Ge dangling bond backed by Si_2Ge, with added F, in the interface region of SiO2 on a strain-relaxed Si0.75Ge0.25(001) substrate, at a depth of 0.9 Å in the Si0.75Ge0.25 from interface 1 by TASK (remark: one site in one model; shallow levels aren't counted; a lower structure may be missing) -> defect charge q stable over the whole Si0.75Ge0.25 bandgap 0.00 e